According to r2SCAN, a Ga atom (bonded to 4 O; 3.26 Å from the defect) at an O vacancy (charge 0; the missing O was bonded to 1 In and 2 Ga; nearest metals Ga at 1.6 Å, Ga at 1.6 Å, In at 2.9 Å, Ga at 3.1 Å and Zn at 3.1 Å) in amorphous In-Ga-Zn-O (In:Ga:Zn = 1:2:1) (remark: such values missed their lab check; a learned potential made the glass) has a nuclear quadrupole coupling constant C_Q of ⁷¹Ga of 16.9 MHz and a ηQ of 0.68.
At the r²SCAN+rVV10 level, an N atom (bonded to H, C and Si, and to Mo of the surface; one of 2 alike) of intact adsorbed SiH2(NHtBu)2 on bare Mo(110) (coverage 0.65 per nm²) (remark: at best metastable, as a reacted form is lower) shows a d_N-H of 1.02 angstrom, a d_N-C of 1.50 angstrom, a d_N-Si of 1.80 angstrom, a N–Mo(surf) bond length of 2.51 angstrom and a Δz above the uppermost heavy atom of the adsorbate-free surface of 2.6 angstrom.
According to r2SCAN, an O atom (bonded to 3 Ga and 1 Zn; 2.68 Å from the defect) at interstitial H (charge -1; as H on metal; nearest metals Ga at 1.6 Å, Ga at 2.4 Å, Zn at 3.0 Å, Zn at 3.2 Å and Zn at 3.3 Å) in a-GaZnO (Ga:Zn = 1:2) (remark: not checked against measurements; a learned potential made the glass; usually not the lowest form at this charge; includes a lasting rearrangement of the glass; without the cell's charged background, about 0.2 eV higher per unit of positive charge; with the core hole its sign may differ) has an initial-state O 1s core-level shift (CLS) from the mean O binding energy in the defect-free film of 0.82 eV and an initial-state O 1s core-level binding energy shift relative to the same atom in the defect-free structure of 0.03 eV.
According to optB88-vdW//rev-vdW-DF2, the loss of one F atom from adsorbed Al(CH3)3F to the Al/Ru-terminated RuAl(110) surface, leaving Al(CH3)3* and F* (remark: this method puts whole depositions too far uphill; a bond is so stretched that an adsorbate may be little more than its pieces) has a ΔE of reaction with adsorbates at infinite separation of -0.12 eV.
At the transition-state theory with Eckart tunneling on ωB97M-V//ωB97X-D3(BJ) level, the gas-phase silylation Ti(N(CH3)2)2Cl2 + Si2H6 → Ti(N(CH3)2)(SiH3)Cl2 + SiH3N(CH3)2 (remark: not checked against measurements) shows a log₁₀ of the rate coefficient in cm³ molecule⁻¹ s⁻¹ at 100 °C in the high-pressure limit of -31.7, a log₁₀ of the rate coefficient in cm³ molecule⁻¹ s⁻¹ at 200 °C in the high-pressure limit of -28.5, a log₁₀ of the rate coefficient in cm³ molecule⁻¹ s⁻¹ at 300 °C in the high-pressure limit of -26.3 and a log₁₀ of the rate coefficient in cm³ molecule⁻¹ s⁻¹ at 400 °C in the high-pressure limit of -24.8.
According to G0W0@ωB97X-D3(BJ)//ωB97X-D3(BJ), gaseous CF3C≡CF (name: tetrafluoropropyne) has a BE of occupied level 1 (levels counted from the highest, degeneracies grouped) of 12.1 eV, a BE of occupied level 2 (levels counted from the highest, degeneracies grouped) of 15.5 eV, a BE of occupied level 3 (levels counted from the highest, degeneracies grouped) of 15.6 eV, a BE of occupied level 4 (levels counted from the highest, degeneracies grouped) of 16.2 eV, a BE of occupied level 5 (levels counted from the highest, degeneracies grouped) of 17.2 eV and a BE of occupied level 6 (levels counted from the highest, degeneracies grouped) of 19.0 eV.
At the r²SCAN on r²SCAN+rVV10 geometries level, a C atom (in C2H6Ga; bonded to 3 H and Ga; one of 2 alike) of the adsorbed product of the step O-H* + GaMe3 → O-GaMe2* + CH4 on hydroxylated m-ZrO2(-111) surface with terminal OH, bridging OH and H2O coverages of 2.3, 2.3 and 2.3 nm⁻² (coverage 0.75 per nm²) (remark: the product may have lower forms) shows a ground-state QTAIM charge of C of -0.35 e, a C Bader charge (core-hole state, incl. hole charge) of -1.20 e, a ΔN_Bader of the adsorbate (core-hole state minus ground state, overestimates charge transfer) of 0.12 and a range of initial-state C 1s core-level shifts among like atoms (max − min) of 0.23 eV.
At the HSE06 level, V(Ge)–P(Ge) in Ge (in its lowest form at each charge) (remark: the spin is unsure) shows a double acceptor level (-/2-) above Ev of 0.45 eV, a pressure dependence of the (-1/-2) level above EV, d(ET − EV)/dP of -3 meV/GPa and a pressure coefficient of the depth of the (-1/-2) charge transition level below the conduction band edge of 53 meV/GPa.
According to r²SCAN+rVV10, K(Hf) in 1T-HfS2 (P-3m1) has a Q_Bader(K), q = +1 of 0.80 e, a Q_Bader(K), q = -1 of 0.80 e and a Q_Bader(K), q = -3 of 0.71 e.
According to rev-vdW-DF2, the surface reaction CHCHCCHCH* + O* ⟶ CHCHCCHC* + OH* on the Rh(100) slab (remark: not checked against measurements) has a ΔE of reaction with adsorbates at infinite separation of 0.35 eV.
According to PBEsol on r²SCAN geometries, Bi_Ru in a-Ru50Ti50 (mean over sites) (remark: the same calculation in r2SCAN missed its lab check; a learned potential made the glass; some hops end in hardly any well; only 2 sites gave a value; sites were chosen for an easy hop of the host's atom) has a vacancy-hop activation energy relative to Ru self-diffusion (migration barrier difference minus binding energy) of -1.03 eV.
According to TASK, a Se vacancy with added F near the interface of h-BN on monolayer WSe2 (1.6 Å into the monolayer WSe2 from interface 1) (remark: one site in one model; includes a wider rearrangement of the stack; the same calculation in HSE06 missed its lab check) has a CTL (+1/0) referenced to the VBM of single-layer WSe2 of 0.68 eV.
According to r²SCAN+rVV10, a gain peak (mostly the twist of NH2 bonded to Hf and Si) in the infrared difference spectrum (after less before, reacting groups only, field normal to the surface, 20 cm-1 line width) of the step N-H* + HfCl4 → N-HfCl3* + HCl on β-Si3N4(10-10) with NH2 and NH coverages of 4.5 and 4.5 nm⁻² (1.3 nm² cell) (remark: such values missed their lab check in r2SCAN+rVV10; the product may have lower forms) has an ω_harm of 1096 1/cm.
At the HSE06 level, V(O)–Si(Hf) in HfO2 (Pca2_1) (charge +1, spin 1/2, on the O site with 4 Hf at a mean 2.18 Å, about C1 symmetry, nucleus: O with 4 Hf at 2.12 to 2.32 Å, 4.11 Å from the atom with the most spin) (remark: the electron may be partly the host's own) shows a ¹⁷O isotropic hyperfine coupling constant of -6.85 MHz, an electron–nuclear dipolar coupling constant T for ¹⁷O (A∥ = A_iso + 2T) of -2.84 MHz, a Voronoi spin population of the atom of 0.047 electrons, a spin-up minus spin-down s occupation in the atom's PAW sphere of 0.001 electrons and a p contribution to the site's PAW-sphere spin magnetisation of 0.009 electrons.
According to r2SCAN, Mg(Si)–Be(Si) in 4H-SiC (P6_3mc) (on the hexagonal site of Si and the hexagonal site of Si, net spin 1 μB at charge -1 and 0 μB at charge -2, in a metastable form at charge -2) (remark: the spin is unsure; such energies were too low in their lab check) has an Eem for electron capture at q = -1 (vertical, if radiative) of 1.47 eV, a vertical photoionisation energy for electron release from charge state -2 of 1.97 eV, a vertical emission energy for radiative capture of a hole by the defect in charge state -2 of 0.64 eV and a vertical optical ionization energy, hole to the valence band, initial charge state -1 of 1.14 eV.
At the r²SCAN+rVV10 level, one NH3 molecule in amorphous GeSe2 (at one cell's bottleneck, centred 2.15 Å from the nearest atom of the undisturbed glass, closest contact H to Se 2.62 Å, at the transition state) (remark: a learned potential made the glass; one of the path's saddles is unconfirmed, so the barrier may be too low; a lower path may be missing) shows a largest harmonic wavenumber of the guest species with the host immobilized of 3560 1/cm, a 2nd highest harmonic frequency from the guest-only partial Hessian of 3540 1/cm, a 3rd largest harmonic wavenumber of the guest species with the host immobilized of 3420 1/cm, an ω_harm of the guest (4th highest mode, fixed host) of 1620 1/cm, an ω_harm of the guest (5th highest mode, fixed host) of 1610 1/cm and an ω_harm of the guest (6th highest mode, fixed host) of 1080 1/cm.